Computed values

| Crystal | Space group | System | Theory | Remark | Result |
|---|---|---|---|---|---|
| hexagonal AuBaO2 (11-20) | P63/mmc | 10.5 Å slab | mTASK | doubtful: a missing or small moment may come from starting with too little spin, or none | average DOS within approximately ±0.2 eV of the Fermi level 1.633 states/eV per atom |
| Sc4HfAl2 | R-3m | (10-11) surface, 12.3 Å film | HSE06 | - | average DOS within approximately ±0.2 eV of the Fermi level 0.703 states/eV per atom |
| tetragonal AlPt5 (1 1 0) | P4/mmm | 9.8 Å slab | mBEEF | - | average DOS within approximately ±0.2 eV of the Fermi level 0.981 states/eV per atom |
| Heusler SnPd2Ti (1 1 0) | - | 9.0 Å slab | PBEsol | - | average DOS within approximately ±0.2 eV of the Fermi level 0.902 states/eV per atom |
| tetragonal Pt8Mg (1 1 0) | I4/mmm | 11.7 Å slab | r2SCAN | - | average DOS within approximately ±0.2 eV of the Fermi level 1.022 states/eV per atom |
| LaScPd2 | P4/mmm | (110) surface, 4.8 Å film | LDA | - | average DOS within approximately ±0.2 eV of the Fermi level 0.797 states/eV per atom |
| rhombohedral ZrNaS2 | R-3m | - | HSE06 | - | average DOS within approximately ±0.2 eV of the Fermi level 0.327 states/eV per atom; Fermi velocity averaged over the Fermi surface 6.217 10⁵ m/s |
| orthorhombic MoWVGe6 | Fmm2 | - | r2SCAN+rVV10 | - | average DOS within approximately ±0.2 eV of the Fermi level 0.367 states/eV per atom |
| tetragonal RhTi2 | I4/mmm | - | vdW-DF-cx | - | average DOS within approximately ±0.2 eV of the Fermi level 0.499 states/eV per atom; Fermi velocity averaged over the Fermi surface 3.928 10⁵ m/s |
| rhombohedral Sn6AuPd3 (11-20) | R-3m | 6.6 Å slab | PBEsol | doubtful | average DOS within approximately ±0.2 eV of the Fermi level 0.516 states/eV per atom |
| BaY3Ru | Pmma | (001) surface, 19.9 Å film | BLYP | - | average DOS within approximately ±0.2 eV of the Fermi level 1.098 states/eV per atom |
| BiFr2F6 | - | (10-11)-oriented film, slab thickness of about 8 Å, indexed in the ordered cell, F atoms nearest the surface replaced with Cl | HSE06 | - | average DOS within approximately ±0.2 eV of the Fermi level 0.179 states/eV per atom |